First-principles data

DFT-r2SCAN predicts that Pb4S2TeSe in Fmm2 has an energy of mixing from Pb2STe and Pb2SSe in the Pmm2 structure of 8.077 meV/atom.